Crystal, Symmetry, System, Method, Remark, Result
lanthanum metaborate, "C2/c, No. 15", "Cl incorporated on the O sublattice, site 8f at 0.2 0.42 0.5", DFT-HSE06, -, E(+/-) - E_VBM 4.92 eV; E_CBM - E(+/-) 2.48 eV
La₃BeAlS₇, "P6₃, No. 173", "N incorporated on the S sublattice, site 6c at 0.08 0.22 0.55", r2SCAN with HSE06 band edges, -, E(+/-) - E_VBM 0.95 eV; E_CBM - E(+/-) 2.06 eV
zinc thiogallate, "P4̄2m, No. 111", N incorporated on the S sublattice, r2SCAN with HSE06 band edges, -, E(0/-) - E_VBM 1.34 eV; E_CBM - E(0/-) 1.84 eV
Te2O5, P21, "F on O's site, site 2a at 0.12 0.35 0.49", DFT-HSE06, -, E(+/-) - E_VBM 2.55 eV; E_CBM - E(+/-) 0.62 eV
barium tritelluride, "P4̄2₁m, No. 113", "O incorporated on the Te sublattice, site 4e at 0.2 0.7 0.5", DFT-HSE06, further charges may be stable, E(2+/0) - E_VBM 0.18 eV; E_CBM - E(2+/0) 1.31 eV; E(0/2-) - E_VBM 1.19 eV; E_CBM - E(0/2-) 0.31 eV
monoclinic GeP, C2/m, "C on P's site, site 4i at 0.34 0 0.32", r2SCAN+rVV10 with HSE06 band edges, -, E(0/-) - E_VBM 0.31 eV; E_CBM - E(0/-) 0.80 eV
monoclinic zirconia, -, complex of Nb incorporated on the Zr sublattice and an O self-interstitial, DFT-r2SCAN, -, E(-/2-) - E_VBM 3.62 eV
CuAu-ordered Ga₀.₅Al₀.₅N, "P4̄m2, No. 115", Mg incorporated on the Ga sublattice, r2SCAN with HSE06 band edges, further charges may be stable, E(0/-) - E_VBM 0.81 eV; E_CBM - E(0/-) 3.36 eV
cubic scandium oxide, "Ia3̄, No. 206", complex of F incorporated on the O sublattice and Mg incorporated on the Sc sublattice, DFT-HSE06, -, E(+/0) - E_VBM 0.45 eV; E_CBM - E(+/0) 5.25 eV
K₃BAs₂, "C2/c, No. 15", Se incorporated on the As sublattice, DFT-HSE06, further charges may be stable, E(+/0) - E_VBM 1.49 eV; E_CBM - E(+/0) 0.62 eV; E(0/-) - E_VBM 2.10 eV; E_CBM - E(0/-) 0.00 eV
alpha-quartz germanium dioxide, -, complex of Si incorporated on the Ge sublattice and a H interstitial, PBE0, the host may rearrange around Si_Ge–H_i(-1), E(+/-) - E_VBM 5.16 eV
diamond-cubic germanium, -, complex of a substitutional Sb atom and a substitutional Sb atom, DFT-r2SCAN, -, E(2+/0) - E_VBM 0.47 eV
ordered Ga₀.₂₅Al₀.₇₅N, "P4̄3m, No. 215", Al monovacancy, DFT-HSE06, -, E(2-/3-) - E_VBM 3.19 eV; E_CBM - E(2-/3-) 1.44 eV
ordered Hf₀.₅Zr₀.₅O₂, "Pc, No. 7", "complex of Si incorporated on the Hf sublattice and Si incorporated on the Hf sublattice, an ordered alloy", DFT-r2SCAN, some electrons of Si_Hf–Si_Hf(-2) may be the host's own, E(0/2-) - E_VBM 4.13 eV
ScVTe₂O₈, "P2₁/c, No. 14", Mo incorporated on the vanadium sublattice, r2SCAN+rVV10 with HSE06 band edges, -, E(+/0) - E_VBM 3.10 eV; E_CBM - E(+/0) 0.89 eV
wurtzite GaN, P63mc, C on N's site next to Li on Ga's site, DFT-r2SCAN, C_N–Li_Ga can rearrange into a lower defect, E(+/2-) - E_VBM 0.82 eV
SrMgP₃O₂N₅, "P2₁/c, No. 14", "N monovacancy, site 4e at 0.32 0.02 0.7", r2SCAN with HSE06 band edges, further charges may be stable, E(+/0) - E_VBM 2.95 eV; E_CBM - E(+/0) 2.67 eV; E(0/-) - E_VBM 3.15 eV; E_CBM - E(0/-) 2.46 eV
4H-aluminum nitride, -, "Al on the N site, site 2a at 0 0 0.31", DFT-HSE06, further charges may be stable, E(4+/3+) - E_VBM 2.24 eV; E_CBM - E(4+/3+) 3.07 eV; E(3+/2+) - E_VBM 2.82 eV; E_CBM - E(3+/2+) 2.48 eV; E(2+/+) - E_VBM 3.13 eV; E_CBM - E(2+/+) 2.17 eV
Ca₂Pt₃O₈, "R3̄m, No. 166", "Cl incorporated on the O sublattice, site 6c at 0 0 0.1", DD-RSH-CAM, -, E(+/0) - E_VBM 1.89 eV; E_CBM - E(+/0) 2.28 eV
HfO2, Pca21, Si on Hf's site next to Sr on Hf's site, DFT-r2SCAN, some electrons of Si_Hf–Sr_Hf(-4) may be the host's own, E(2-/4-) - E_VBM 4.73 eV
magnesium sulfide, "R3m, No. 160", "Fe incorporated on the Mg sublattice, site 3a at 0 0 0", r2SCAN with HSE06 band edges, -, E(+/0) - E_VBM 1.80 eV; E_CBM - E(+/0) 2.73 eV; E(0/-) - E_VBM 4.05 eV; E_CBM - E(0/-) 0.48 eV
WMoTe₂Se₂, "P6̄m2, No. 187", Mo monovacancy, DFT-HSE06, -, E(0/-) - E_VBM 0.86 eV; E_CBM - E(0/-) 0.20 eV
natrotantite (Na₂Ta₄O₁₁), -, "O monovacancy, site 36f at 0.03 0.28 0.53", r2SCAN with HSE06 band edges, further charges may be stable, E(2+/+) - E_VBM 4.12 eV; E_CBM - E(2+/+) 0.89 eV; E(+/0) - E_VBM 4.38 eV; E_CBM - E(+/0) 0.64 eV
calcium gallate, "Pna2₁, No. 33", Ga self-interstitial, DD-RSH-CAM, further charges may be stable, E(3+/+) - E_VBM 4.86 eV; E_CBM - E(3+/+) 1.89 eV; E(+/0) - E_VBM 6.71 eV; E_CBM - E(+/0) 0.04 eV
orthorhombic barium disilicide, -, "Si monovacancy, site 4c at 0.41 0.25 0.59", DFT-HSE06, -, E(2+/+) - E_VBM 0.29 eV; E_CBM - E(2+/+) 0.99 eV; E(+/0) - E_VBM 0.58 eV; E_CBM - E(+/0) 0.70 eV
pyrophyllite dehydroxylate (Al₂Si₄O₁₁), -, "O monovacancy, site 1a at 0 0 0", r2SCAN+rVV10 with HSE06 band edges, -, E(2+/+) - E_VBM 1.80 eV; E_CBM - E(2+/+) 4.32 eV; E(+/0) - E_VBM 2.23 eV; E_CBM - E(+/0) 3.89 eV; E(0/-) - E_VBM 6.09 eV; E_CBM - E(0/-) 0.02 eV
ilmenite-type ZnGeO3, R-3, N on O's site, DFT-HSE06, -, E(+/0) - E_VBM 0.85 eV; E_CBM - E(+/0) 3.57 eV; E(0/-) - E_VBM 2.26 eV; E_CBM - E(0/-) 2.16 eV
NdCuS₂, "P2₁/c, No. 14", Cu on the Nd site, r2SCAN with HSE06 band edges, further charges may be stable; 4f levels left out, E(-/2-) - E_VBM 1.10 eV; E_CBM - E(-/2-) 0.96 eV
zinc-blende InP, F-43m, Zn on In's site next to a vacancy of P, DFT-HSE06, -, E(2+/0) - E_VBM 0.54 eV; E_CBM - E(2+/0) 0.81 eV
Ag₂VO₂(AsO₄), "P1̄, No. 2", "Gd incorporated on the Ag sublattice, site 2i at 0.11 0.39 0.21", DFT-HSE06, further charges may be stable; 4f levels left out, E(2+/+) - E_VBM 1.31 eV; E_CBM - E(2+/+) 1.60 eV
calcium selenogallate, "I422, No. 97", F incorporated on the Se sublattice, r2SCAN+rVV10 with HSE06 band edges, further charges may be stable, E(+/-) - E_VBM 1.59 eV; E_CBM - E(+/-) 1.03 eV
h-BN, P63/mmc, Sr on B's site, r2SCAN+rVV10 with HSE06 band edges, -, E(+/0) - E_VBM 1.56 eV; E_CBM - E(+/0) 3.96 eV; E(0/-) - E_VBM 2.58 eV; E_CBM - E(0/-) 2.94 eV